Q: What does DFT (r2SCAN) give for monoclinic Nb6Pt3CuNi2 (space group C2/m)?
A: The heat of formation is -0.4 eV atom⁻¹.

Q: What does hybrid DFT (HSE06) give for Cu3Au-type TiIr3?
A: The heat of formation is -0.9 eV atom⁻¹.

Task: estimate the SevenNet-0 (machine-learned potential) result for cubic K2BiRuO6 (space group Fm-3m).
Answer: heat of formation -1.2 eV atom⁻¹

Task: estimate the DFT (PBEsol) result for monoclinic Pt2P3N (space group P21).
Answer: heat of formation -0.4 eV atom⁻¹

Q: What does hybrid DFT (HSE06) give for rhombohedral Sc2GeSb (space group R-3m)?
A: The heat of formation is -0.9 eV atom⁻¹.

Q: What does DFT-LDA give for K2Rb2SeTe (space group R3m)?
A: The heat of formation is -1.2 eV atom⁻¹.

Q: What does mBEEF give for monoclinic Sc3BiSe4Cl4 (space group Cm) (remark: doubtful: it includes the strain energy of another functional's geometry)?
A: The heat of formation is -1.7 eV atom⁻¹.

Q: What does r2SCAN-L give for tetragonal TiTaZrAl5 (space group P4/mmm)?
A: The heat of formation is -0.4 eV atom⁻¹.

Q: What does optPBE-vdW give for orthorhombic LaYPtPd (space group Amm2)?
A: The heat of formation is -1.1 eV atom⁻¹.

Task: estimate the hybrid DFT (HSE06) result for rhombohedral Ti2SiN (space group R3m) (remark: doubtful: it includes the strain energy of another functional's geometry).
Answer: heat of formation -1.3 eV atom⁻¹

Task: estimate the DFT (r2SCAN) result for tetragonal Li2PdH4 (space group I4/mmm).
Answer: heat of formation -0.4 eV atom⁻¹

Task: estimate the DFT (r2SCAN) result for trigonal CsLiNiF6 (space group P312).
Answer: heat of formation -2.4 eV atom⁻¹

Q: What does revTPSS give for trigonal ScPd2Mg2 (space group P-3m1)?
A: The heat of formation is -0.5 eV atom⁻¹.

Task: estimate the DFT (PBEsol) result for CaLaPdAg (space group F-43m).
Answer: heat of formation -0.5 eV atom⁻¹

Q: What does MACE-MPA-0 (machine-learned potential) give for monoclinic Na2CN2 (space group C2/m)?
A: The heat of formation is -0.5 eV atom⁻¹.

Task: estimate the DFT (PBEsol) result for rhombohedral LiAgCaPbBr6 (space group R3).
Answer: heat of formation -1.4 eV atom⁻¹